Calculated properties

- Na4(O2)3 in #161, spin polarisation off: DFT (r2SCAN) formation energy per atom -0.94 eV atom⁻¹
- SrCaTe2 in #164: DFT (r2SCAN) formation energy per atom -1.98 eV atom⁻¹
- CuIn3Sb2Te2 in #115: DFT (r2SCAN) formation energy per atom -0.30 eV atom⁻¹
- Fe2Zn3 in #139: DFT (r2SCAN) formation energy per atom -0.01 eV atom⁻¹
- BiGeTe3 in #162: r2SCAN+D4 formation energy per atom -0.19 eV atom⁻¹
- Ti10OsSb5 in #97: DFT (r2SCAN) formation energy per atom -0.56 eV atom⁻¹
- MnCoCuGe2 in #156: DFT (r2SCAN) formation energy per atom -0.08 eV atom⁻¹
- MnGaGe in P4/nmm: DFT (r2SCAN) formation energy per atom -0.12 eV atom⁻¹